formula; method; remark; result
the reaction Mo((CH3)3CN)* → Mo* + (CH3)3CN* on Mo(110); harmonic transition-state theory on optB88-vdW//rev-vdW-DF2; "the same calculation in rev-vdW-DF2 missed its lab check on barriers; a bond is so stretched that an adsorbate may be little more than its pieces; a ligand is bound by another atom than usual; the saddle has no imaginary mode on a rigid slab; the barrier may be far too high, as the path may not begin at the reactant's lowest pose"; "log10 of the forward rate constant in s⁻¹ (200 °C) 6.5; log10 of the forward rate constant in s⁻¹ (300 °C) 7.6; log10 of the forward rate constant in s⁻¹ (400 °C) 8.4"
CH₂CH₂CCCHCHC* + O* → CHCH₂CCCHCHC* + OH* step on the (211) surface of Ir; harmonic transition-state theory on RPBE//rev-vdW-DF2; -; "log10 of the forward rate constant in s⁻¹ (200 °C, per site at unit coverages) -1.6; log10 of the forward rate constant in s⁻¹ (300 °C, per site at unit coverages) 1.0; log10 of the forward rate constant in s⁻¹ (400 °C, per site at unit coverages) 2.8; log10 of the backward rate constant in s⁻¹ (300 °C, per site at unit coverages) 0.0"
*Ru(CH₂) → *Ru + *CH₂ on Ru(0001); harmonic transition-state theory on optB88-vdW//rev-vdW-DF2; the same calculation in rev-vdW-DF2 missed its lab check on barriers; "log10 of the forward rate constant in s⁻¹ (200 °C) 10.7; log10 of the forward rate constant in s⁻¹ (300 °C) 11.1; log10 of the forward rate constant in s⁻¹ (400 °C) 11.3; log10 of the backward rate constant in s⁻¹ (300 °C, per site at unit coverages) 9.5"
MoH₂(ads) → MoH(ads) + H(ads) on hexagonal MoSi₂(101̄1) (Si termination); harmonic transition-state theory on rev-vdW-DF2; "this method missed its lab check on barriers; the surface itself rearranges; an adsorbed atom has sunk below the surface; the barrier may be far too high, as the path may not begin at the reactant's lowest pose"; "log10 of the forward rate constant in s⁻¹ (200 °C) 9.3; log10 of the forward rate constant in s⁻¹ (300 °C) 10.1; log10 of the forward rate constant in s⁻¹ (400 °C) 10.6"
reaction Ti(CH3CH(CH3)O)* → Ti(CH3C(CH3)O)* + H* on Al-terminated γ-TiAl(110); harmonic transition-state theory on rev-vdW-DF2; "this method missed its lab check on barriers; the barrier may be too low, as DFT didn't follow the whole path"; "log10 of the forward rate constant in s⁻¹ (200 °C) 5.9; log10 of the forward rate constant in s⁻¹ (300 °C) 7.1; log10 of the forward rate constant in s⁻¹ (400 °C) 7.9; log10 of the backward rate constant in s⁻¹ (300 °C, per site at unit coverages) 6.7"
*CH₂OH → *CHOH + *H on theta-CuAl₂(001) (Al-terminated); harmonic transition-state theory on rev-vdW-DF2; this method missed its lab check on barriers; "log10 of the forward rate constant in s⁻¹ (200 °C) -1.6; log10 of the forward rate constant in s⁻¹ (300 °C) 1.0; log10 of the forward rate constant in s⁻¹ (400 °C) 2.7; log10 of the backward rate constant in s⁻¹ (300 °C, per site at unit coverages) 0.5"
SiCl₃CH₃(ads) → CH₃(ads) + SiCl₃(ads) on C54-phase TiSi₂(111) with Si termination; harmonic transition-state theory on optB88-vdW//rev-vdW-DF2; the same calculation in rev-vdW-DF2 missed its lab check on barriers; "log10 of the forward rate constant in s⁻¹ (200 °C) -10.4; log10 of the forward rate constant in s⁻¹ (300 °C) -6.3; log10 of the forward rate constant in s⁻¹ (400 °C) -3.4; log10 of the backward rate constant in s⁻¹ (300 °C, per site at unit coverages) -6.8; log10 of the reaction probability per collision from the gas (300 °C) -18.4"
splitting of chemisorbed COH into adsorbed CO and a hydrogen adatom on Si-terminated TaSi₂(101̄2); harmonic transition-state theory on rev-vdW-DF2; this method missed its lab check on barriers; "log10 of the forward rate constant in s⁻¹ (200 °C) 9.2; log10 of the forward rate constant in s⁻¹ (300 °C) 9.8; log10 of the forward rate constant in s⁻¹ (400 °C) 10.2; log10 of the backward rate constant in s⁻¹ (300 °C, per site at unit coverages) 1.6"
reaction Ti(N(CH3)2)2(Cp)* → Ti(N(CH3)2)2* + (Cp)* on Si-terminated TiSi(210) (axes b < c < a); harmonic transition-state theory on RPBE//rev-vdW-DF2; "the saddle has no imaginary mode on a rigid slab; the surface itself rearranges; DFT didn't follow the whole path"; "log10 of the forward rate constant in s⁻¹ (200 °C) 8.3; log10 of the forward rate constant in s⁻¹ (300 °C) 9.3; log10 of the forward rate constant in s⁻¹ (400 °C) 10.0; log10 of the backward rate constant in s⁻¹ (300 °C, per site at unit coverages) 7.7"
CH₃CCHC(CH₃)O(a) → CH₃CCHCCH₃(a) + O(a) on CoSi(100)-Co/Si; harmonic transition-state theory on rev-vdW-DF2; this method missed its lab check on barriers; "log10 of the forward rate constant in s⁻¹ (200 °C) 7.3; log10 of the forward rate constant in s⁻¹ (300 °C) 8.3; log10 of the forward rate constant in s⁻¹ (400 °C) 9.1; log10 of the backward rate constant in s⁻¹ (300 °C, per site at unit coverages) 7.4"
reaction Co(Cp)* + O* → Co(cyclo[CCHCHCHCH])* + OH* on Co(0001); harmonic transition-state theory on optB88-vdW//rev-vdW-DF2; the same calculation in rev-vdW-DF2 missed its lab check on barriers; "log10 of the forward rate constant in s⁻¹ (200 °C, per site at unit coverages) -2.5; log10 of the forward rate constant in s⁻¹ (300 °C, per site at unit coverages) 0.1; log10 of the forward rate constant in s⁻¹ (400 °C, per site at unit coverages) 2.0; log10 of the backward rate constant in s⁻¹ (300 °C, per site at unit coverages) 5.0"
BBB(a) → B2(a) + B(a) on NiSi(111)-Ni/Si; harmonic transition-state theory on rev-vdW-DF2; "this method missed its lab check on barriers; the surface itself rearranges; the saddle has no imaginary mode on a rigid slab; the barrier may be too low, as DFT didn't follow the whole path"; "log10 of the forward rate constant in s⁻¹ (200 °C) 4.6; log10 of the forward rate constant in s⁻¹ (300 °C) 6.1; log10 of the forward rate constant in s⁻¹ (400 °C) 7.1"